{"formula": "Ti3VC2N2", "sg": "R3m", "xc": "optB88-vdW", "density of states within about 0.4 eV of the Fermi energy [states/eV per atom]": 0.404}
{"formula": "tetragonal WSi2", "sg": "I4/mmm", "case": "point defect Ta_W, doped at 1 in 9, biaxially strained by -0.5% in the (001) plane", "xc": "PBE", "density of states within about 0.4 eV of the Fermi energy [states/eV per atom]": 0.174}
{"formula": "Nb2MoSi6", "sg": "C222", "case": "Ta substituting for Nb, 25% Ta", "xc": "WC", "density of states within about 0.4 eV of the Fermi energy [states/eV per atom]": 0.306}
{"formula": "AlBNSb", "sg": "R3m", "case": "point defect Ge_Al, 1/7 substitution", "xc": "PBE", "density of states within about 0.4 eV of the Fermi energy [states/eV per atom]": 0.123}
{"formula": "Ti6Mo6Al23Ga", "sg": "Imm2", "xc": "r2SCAN", "density of states within about 0.4 eV of the Fermi energy [states/eV per atom]": 0.570}
{"formula": "TiMo3N4", "sg": "P-6m2", "xc": "PBE", "density of states within about 0.4 eV of the Fermi energy [states/eV per atom]": 0.445}
{"formula": "TaNb2N3", "sg": "P-6m2", "case": "substitutional vanadium impurity at the Ta site, 1/4 substitution", "xc": "LDA", "density of states within about 0.4 eV of the Fermi energy [states/eV per atom]": 0.126}
{"formula": "TiSnTe4", "sg": "P2/m", "case": "point defect V_Ti^×, supercell of 24 atoms", "xc": "LDA", "density of states within about 0.4 eV of the Fermi energy [states/eV per atom]": 0.628}
{"formula": "Hf6C5N", "sg": "C2/m", "case": "point defect Zr_Hf (next to 5 C and 1 N), dopant: Zr, 16.7%", "xc": "LDA", "density of states within about 0.4 eV of the Fermi energy [states/eV per atom]": 0.154}
{"formula": "alpha-NiS", "sg": "P63/mmc", "xc": "LDA", "density of states within about 0.4 eV of the Fermi energy [states/eV per atom]": 0.676}
{"formula": "Li3Zn", "sg": "Fm-3m", "case": "point defect Bi_Zn, 1/8 substitution", "xc": "PBE+D3(BJ)", "density of states within about 0.4 eV of the Fermi energy [states/eV per atom]": 0.398}
{"formula": "Li2AgP", "sg": "P63/mmc", "xc": "optB88-vdW", "density of states within about 0.4 eV of the Fermi energy [states/eV per atom]": 0.054}
{"formula": "CrFeB4", "sg": "P-6m2", "case": "point defect Mn_Fe, 1/4 substitution", "xc": "WC", "density of states within about 0.4 eV of the Fermi energy [states/eV per atom]": 0.461, "cell spin magnetic moment [μ_B]": 0.001, "maximum local spin moment [μ_B]": 0.000}
{"formula": "VSnSe4", "case": "2D sheet", "xc": "PBE", "remark": "doubtful: the average over energy may be far from the value at the Fermi level itself, and can even change the other way", "density of states within about 0.4 eV of the Fermi energy [states/eV per atom]": 0.491}
{"formula": "Ba2RuNbO6", "sg": "P4/mmm", "xc": "r2SCAN", "density of states within about 0.4 eV of the Fermi energy [states/eV per atom]": 0.222, "spin polarization near E_F [%]": -57.84, "maximum local spin moment [μ_B]": 0.917}
{"formula": "FeCo2Ni", "sg": "P4/mmm", "case": "Zn substituting for Ni, 25% Zn", "xc": "RPBE", "density of states within about 0.4 eV of the Fermi energy [states/eV per atom]": 0.896, "spin polarization near E_F [%]": -53.09, "cell spin magnetic moment [μ_B]": 24.91, "maximum local spin moment [μ_B]": 2.668}
{"formula": "TaSiC2", "sg": "P3m1", "case": "point defect As_C (next to 1 Si and 3 Ta), dopant: As, 6.25%", "xc": "PBEsol", "density of states within about 0.4 eV of the Fermi energy [states/eV per atom]": 0.279}
{"formula": "TaTi2Si3C6", "sg": "P3m1", "case": "Bi substituting for Ti (site 2 of 2), 1 in 6", "xc": "PBE", "remark": "doubtful: the average over energy may be far from the value at the Fermi level itself, and can even change the other way", "density of states within about 0.4 eV of the Fermi energy [states/eV per atom]": 0.204}
{"formula": "Pa3Sb4", "sg": "I-43d", "xc": "WC", "density of states within about 0.4 eV of the Fermi energy [states/eV per atom]": 2.369}
{"formula": "Cu2Al3", "sg": "I4/mmm", "case": "point defect Si_Al (next to 8 Al and 4 Cu), 1/15 substitution", "xc": "PBEsol", "density of states within about 0.4 eV of the Fermi energy [states/eV per atom]": 0.323}
{"formula": "YSc5N6", "sg": "P-3m1", "xc": "PBEsol", "density of states within about 0.4 eV of the Fermi energy [states/eV per atom]": 0.040}
{"formula": "TiVSiGe", "sg": "Cm", "xc": "PBE", "density of states within about 0.4 eV of the Fermi energy [states/eV per atom]": 0.671}
{"formula": "MoN", "sg": "P63/mmc", "case": "P substituting for N, 1 in 16", "xc": "PBE", "density of states within about 0.4 eV of the Fermi energy [states/eV per atom]": 0.426}
{"formula": "Ba2TiRuO6", "sg": "P4/mmm", "case": "point defect Bi_Ti, 1/4 substitution", "xc": "PBE", "density of states within about 0.4 eV of the Fermi energy [states/eV per atom]": 0.312, "spin polarization near E_F [%]": -20.87, "cell spin magnetic moment [μ_B]": 9.108}
{"formula": "Au2Cu", "sg": "P-3m1", "case": "point defect N_i^×, supercell of 27 atoms", "xc": "PBEsol", "remark": "doubtful", "density of states within about 0.4 eV of the Fermi energy [states/eV per atom]": 0.364}
{"formula": "MgAl4", "sg": "P-1", "case": "point defect Zn_Mg, 1/7 substitution", "xc": "PBEsol", "density of states within about 0.4 eV of the Fermi energy [states/eV per atom]": 0.389}
{"formula": "TiTaSi2", "sg": "Immm", "xc": "PBE", "density of states within about 0.4 eV of the Fermi energy [states/eV per atom]": 0.502}
{"formula": "Si3CGe2", "sg": "I-4m2", "xc": "LDA", "density of states within about 0.4 eV of the Fermi energy [states/eV per atom]": 0.130}
{"formula": "ordered IrSi0.25Ge0.75", "sg": "R3", "case": "point defect Ir_Ge^×, supercell of 32 atoms", "xc": "r2SCAN", "density of states within about 0.4 eV of the Fermi energy [states/eV per atom]": 0.360}
{"formula": "NbMoSi3C5", "sg": "Cm", "xc": "r²SCAN+rVV10", "density of states within about 0.4 eV of the Fermi energy [states/eV per atom]": 0.461, "energy of mixing ΔE_mix (reference states: Nb2Si3C5 and Mo2Si3C5, both in space group Imm2) [meV/atom]": 4.243}
{"formula": "ordered Hf0.8Ti0.2S0.4Se1.6", "sg": "P3m1", "case": "point defect Ti_Hf^× (site 1 of 4), supercell of 45 atoms", "xc": "r²SCAN+D3(BJ)-ATM", "remark": "doubtful", "density of states within about 0.4 eV of the Fermi energy [states/eV per atom]": 0.095}
{"formula": "NbMoSe4", "case": "2D sheet", "xc": "PBE", "remark": "doubtful", "density of states within about 0.4 eV of the Fermi energy [states/eV per atom]": 0.546}